DFT results

With r2SCAN, we obtain for BaPt₂O₄ in I4₁/a a free-carrier plasma energy without interband screening of 1.87 eV, a minimum unscreened plasma energy over polarizations of 1.75 eV, a lowest plasmon energy of 1.82 eV, a width of the transparent window on the high-energy side of the plasmon of 1.33 eV, a solar absorptance of an opaque sample of 61 % and a T_vis of a 10 nm film of 93 %.
With r2SCAN, we obtain for Rb₂PaTe₃O₁₂ in R3̄m a free-carrier plasma energy without interband screening of 2.03 eV, a minimum unscreened plasma energy over polarizations of 0.32 eV, a lowest plasmon energy of 1.27 eV, an onset of interband transitions of 3.27 eV, a width of the transparent window on the high-energy side of the plasmon of 2.00 eV and a solar absorptance of an opaque sample of 79 %.
Calculations on HfZrB₄ in Pmmm with r2SCAN yield a free-carrier plasma energy without interband screening of 4.65 eV, a minimum unscreened plasma energy over polarizations of 4.52 eV, a lowest plasmon energy of 21.46 eV, a solar absorptance of an opaque sample of 45 %, a T_vis of a 10 nm film of 22 % and a bandwidth of hyperbolic dispersion of 0.00 eV.
With r2SCAN, we obtain for Cu₂Ag₇ in I4/mmm a free-carrier plasma energy without interband screening of 8.82 eV, a minimum unscreened plasma energy over polarizations of 8.67 eV, a Q_LSP (−ε′/ε″) at 633 nm of 7.9, a solar absorptance of an opaque sample of 12 %, a T_vis of a 10 nm film of 56 % and a bandwidth of hyperbolic dispersion of 0.00 eV.
Calculations on BaNiSn₂ in Cmmm with r2SCAN yield a free-carrier plasma energy without interband screening of 4.03 eV, a minimum unscreened plasma energy over polarizations of 1.85 eV, a lowest plasmon energy of 11.58 eV, a Q_LSP (−ε′/ε″) at 633 nm of 0.07, a solar absorptance of an opaque sample of 48 % and a T_vis of a 10 nm film of 37 %.
Calculations on Y6Ag5In in Cmmm with r2SCAN yield a free-carrier plasma energy without interband screening of 3.32 eV, a minimum unscreened plasma energy over polarizations of 3.14 eV, a lowest plasmon energy of 11.33 eV, a Q_LSP (−ε′/ε″) at 633 nm of 0.22, a solar absorptance of an opaque sample of 43 % and a T_vis of a 10 nm film of 44 %.
Calculations on Sc₄CoIn₃ in P4/mmm with r2SCAN yield a free-carrier plasma energy without interband screening of 3.76 eV, a minimum unscreened plasma energy over polarizations of 2.47 eV, a lowest plasmon energy of 13.06 eV, a solar absorptance of an opaque sample of 47 %, a T_vis of a 10 nm film of 24 % and a bandwidth of hyperbolic dispersion of 0.00 eV.
With r²SCAN+rVV10, we obtain for BaTe₅ in Cmmm a free-carrier plasma energy without interband screening of 3.77 eV, a minimum unscreened plasma energy over polarizations of 2.44 eV, a lowest plasmon energy of 13.04 eV, a Q_LSP (−ε′/ε″) at 633 nm of 0.76, a solar absorptance of an opaque sample of 38 % and a T_vis of a 10 nm film of 24 %.
Calculations on Sr₂Ga₃Si₂ in C2/m with r2SCAN yield a free-carrier plasma energy without interband screening of 3.82 eV, a minimum unscreened plasma energy over polarizations of 2.98 eV, a lowest plasmon energy of 12.82 eV, a solar absorptance of an opaque sample of 48 %, a T_vis of a 10 nm film of 22 % and a bandwidth of hyperbolic dispersion of 0.00 eV.
Calculations on MgGa in Pmma with r2SCAN yield a free-carrier plasma energy without interband screening of 9.25 eV, a minimum unscreened plasma energy over polarizations of 8.63 eV, a lowest plasmon energy of 13.24 eV, a Q_LSP (−ε′/ε″) at 633 nm of 1.8, a solar absorptance of an opaque sample of 14 % and a T_vis of a 10 nm film of 23 %.
With r2SCAN, we obtain for Ca₅Ag₂In in I4/mcm a free-carrier plasma energy without interband screening of 2.60 eV, a minimum unscreened plasma energy over polarizations of 2.54 eV, a lowest plasmon energy of 10.19 eV, a Q_LSP (−ε′/ε″) at 633 nm of 1.1, a solar absorptance of an opaque sample of 30 % and a T_vis of a 10 nm film of 44 %.
With r2SCAN, we obtain for MgNi₂RhN in P4/mmm a free-carrier plasma energy without interband screening of 4.20 eV, a minimum unscreened plasma energy over polarizations of 3.95 eV, a lowest plasmon energy of 13.13 eV, a Q_LSP (−ε′/ε″) at 633 nm of 0.08, a solar absorptance of an opaque sample of 46 % and a T_vis of a 10 nm film of 38 %.
Calculations on Rb₃Pb₂CeS₆ in C2/m with r²SCAN+rVV10 yield a free-carrier plasma energy without interband screening of 1.53 eV, a minimum unscreened plasma energy over polarizations of 0.29 eV, a lowest plasmon energy of 0.73 eV, a width of the transparent window on the high-energy side of the plasmon of 0.12 eV, a solar absorptance of an opaque sample of 79 % and a T_vis of a 10 nm film of 71 %.
With r2SCAN, we obtain for LaMgCuSi2 in I-4m2 a free-carrier plasma energy without interband screening of 3.16 eV, a lowest plasmon energy of 14.32 eV, a solar absorptance of an opaque sample of 49 %, a T_vis of a 10 nm film of 24 %, a bandwidth of hyperbolic dispersion of 0.00 eV and an average interband ε₂ between 800 and 2500 nm of 20.
Calculations on ScAuAl₂ in P4/mmm with r2SCAN yield a free-carrier plasma energy without interband screening of 5.81 eV, a lowest plasmon energy of 15.50 eV, a Q_LSP (−ε′/ε″) at 633 nm of 0.33, a solar absorptance of an opaque sample of 39 %, a T_vis of a 10 nm film of 27 % and a bandwidth of hyperbolic dispersion of 0.00 eV.
Calculations on Sr4Nb3O10 in I4/mmm with r2SCAN yield a free-carrier plasma energy without interband screening of 3.62 eV, a minimum unscreened plasma energy over polarizations of 1.42 eV, a lowest plasmon energy of 2.06 eV, a width of the transparent window on the high-energy side of the plasmon of 2.73 eV, a Q_LSP (−ε′/ε″) at 633 nm of 2.1 and a solar absorptance of an opaque sample of 42 %.
With r2SCAN, we obtain for RhPdAl2 in P4/mmm a free-carrier plasma energy without interband screening of 6.62 eV, a minimum unscreened plasma energy over polarizations of 5.07 eV, a lowest plasmon energy of 19.48 eV, a Q_LSP (−ε′/ε″) at 633 nm of 0.39, a solar absorptance of an opaque sample of 36 % and a T_vis of a 10 nm film of 48 %.
Calculations on Zn₂In₃Ga₉ in Immm with r2SCAN yield a free-carrier plasma energy without interband screening of 6.73 eV, a minimum unscreened plasma energy over polarizations of 6.22 eV, a lowest plasmon energy of 12.93 eV, a Q_LSP (−ε′/ε″) at 633 nm of 1.6, a solar absorptance of an opaque sample of 14 % and a T_vis of a 10 nm film of 9 %.
With r2SCAN, we obtain for Ce₂Zn₅Pb in Cmcm a free-carrier plasma energy without interband screening of 2.40 eV, a minimum unscreened plasma energy over polarizations of 1.41 eV, a lowest plasmon energy of 12.52 eV, a Q_LSP (−ε′/ε″) at 633 nm of 0.05, a solar absorptance of an opaque sample of 44 % and a T_vis of a 10 nm film of 25 %.
With r2SCAN, we obtain for Ca₂Mg₄Zn in R3̄m a free-carrier plasma energy without interband screening of 4.72 eV, a minimum unscreened plasma energy over polarizations of 4.41 eV, a lowest plasmon energy of 10.71 eV, a Q_LSP (−ε′/ε″) at 633 nm of 1.5, a solar absorptance of an opaque sample of 23 % and a T_vis of a 10 nm film of 31 %.
Calculations on Ni₆GeAs in P4/mmm with r2SCAN yield a free-carrier plasma energy without interband screening of 3.01 eV, a minimum unscreened plasma energy over polarizations of 2.71 eV, a lowest plasmon energy of 18.61 eV, a Q_LSP (−ε′/ε″) at 633 nm of 0.60, a solar absorptance of an opaque sample of 36 % and a T_vis of a 10 nm film of 21 %.
Calculations on SrPdSn in C2/m with r2SCAN yield a free-carrier plasma energy without interband screening of 3.61 eV, a minimum unscreened plasma energy over polarizations of 2.40 eV, a lowest plasmon energy of 11.26 eV, a Q_LSP (−ε′/ε″) at 633 nm of 0.43, a solar absorptance of an opaque sample of 45 % and a T_vis of a 10 nm film of 39 %.
Calculations on RhIrCu in P6₃mc with r2SCAN yield a free-carrier plasma energy without interband screening of 6.13 eV, a minimum unscreened plasma energy over polarizations of 5.40 eV, a Q_LSP (−ε′/ε″) at 633 nm of 0.75, a solar absorptance of an opaque sample of 23 %, a T_vis of a 10 nm film of 15 % and a bandwidth of hyperbolic dispersion of 0.00 eV.
With r2SCAN, we obtain for Cu₂AuGa in P4/mmm a free-carrier plasma energy without interband screening of 8.63 eV, a minimum unscreened plasma energy over polarizations of 8.24 eV, a lowest plasmon energy of 13.37 eV, a Q_LSP (−ε′/ε″) at 633 nm of 0.91, a solar absorptance of an opaque sample of 23 % and a T_vis of a 10 nm film of 31 %.